Q: What does PBEsol give for MoBeB (molybdenum beryllium boride) (space group P6_3/mmc, hexagonal)?
A: The cell volume per atom is 9.2 Å³/atom.

Q: What does r2SCAN give for ReTc2C (space group P-6m2)?
A: The ω_ln is 26.3 meV, the intrinsic London penetration depth calculated with r²SCAN is 45 nm, the clean-limit coherence length (r2SCAN) is 624 nm and the r2SCAN-calculated λ × mean-squared phonon energy is 528 meV².

Q: What does HSE06 give for Rb2InCrI6 (rubidium indium chromium iodide) (space group P-1, triclinic)?
A: The calculated lowest direct bandgap is 1.00 eV.

Q: What does r2SCAN give for CrB-type titanium monoboride?
A: The formation enthalpy is -0.89 eV atom⁻¹.
As measured, TiB (orthorhombic, Pnma) has a formation enthalpy of -160.2 kJ/mol (298 K).

Q: What does r2SCAN give for Li2NiN (lithium nickel nitride) (space group P6/mmm, hexagonal)?
A: The ρ_calc is 3.36 g/cm³, the signed distance to the hull of all other phases (positive above) is 7 meV atom⁻¹, the cohesive energy E_c is 3.53 eV atom⁻¹ and the N(E_F) is 0.31 per eV per atom.

Q: What does HSE06 give for SrPoF4 (space group I4/mcm)?
A: The calculated lowest direct bandgap is 2.59 eV.

Task: estimate the r2SCAN+D4 result for TiNF (titanium nitride fluoride) (space group P4/nmm, tetragonal).
Answer: cell volume per atom 11.5 Å³/atom

Task: estimate the scattering in proportion to the density of states in r2SCAN with spin-orbit coupling result for Nd3LuN4 (space group P4/mmm) (temperature: 600, doping: 20).
Answer: S (n-type, 10²⁰ cm⁻³, 600 K, τ ∝ 1/DOS) -60 μV K⁻¹ and thermopower at p = 10²⁰ cm⁻³ and T = 600 K with a scattering rate proportional to the density of states -14 μV K⁻¹

Q: What does r2SCAN give for Lu2RhIr (space group P4/mmm)?
A: The magnetic moment is 0.00 μB/atom.

Task: estimate the r2SCAN result for maldonite (Au2Bi).
Answer: formation enthalpy 0.02 eV atom⁻¹

Task: estimate the isotropic Eliashberg theory in PBEsol result for the Sr-Cu-Ga compound Sr2Cu2Ga (space group P-3m1, trigonal).
Answer: isotropic Eliashberg T_c 0.0 K

Q: What does r2SCAN give for Tl2MgF4 (thallium magnesium fluoride) (space group I4/mmm, tetragonal)?
A: The electronic dielectric constant is 3.32, the lowest optical phonon frequency is 38 cm^-1 and the highest zone-centre phonon wavenumber with the longitudinal-optical (LO) correction is 511 cm^-1.

Task: estimate the r2SCAN result for RbLiPb2Te3 (rubidium lithium lead telluride) (space group R3m, rhombohedral).
Answer: cell volume per atom 35.3 Å³/atom

Task: estimate the r2SCAN+rVV10 result for Tl3BiAu2Te4 (thallium bismuth gold telluride) (space group C2/m, monoclinic).
Answer: magnetic moment 0.00 μB/atom

Task: estimate the PBEsol result for YbCd2 (space group P63/mmc).
Answer: electron–phonon coupling constant times mean square phonon energy 21 meV² and ω_ln 8.8 meV

Q: What does r2SCAN+rVV10 give for Bi2InSe4I (space group R3m, rhombohedral)?
A: The average electron effective mass is 0.58 m_e.